Simulation summary

* SrAu2Sn (R-3m): HSE06 volume 25.9 Å³ per atom
* CuF<sub>3</sub> (C2/m), -1.6% biaxial strain parallel to (001): HSE06+D3(BJ) largest spin moment on one atom 1.286 μB, energy relative to the unstrained cell 3.293 meV/atom, mean in-plane stress, positive in tension -2.727 GPa